r2SCAN on r2SCAN+rVV10 geometries predicts that a surface Mo atom (bonded to 10 Mo, and to O of the adsorbate; 0.1 Å above the adsorbate-free surface's top heavy atom; one of 2 alike) beside the adsorbed product of the step OMe* → O* + CH3* (earlier: OMe is adsorbed alone) on adsorbate-free Mo (110) facet (coverage 0.89 per nm²) (remark: the product may have lower forms) has a Q$_{Bader}$ of Mo (ground state) of 0.30 e and a QTAIM charge of Mo in the presence of the core hole, including the hole's charge of -0.13 e.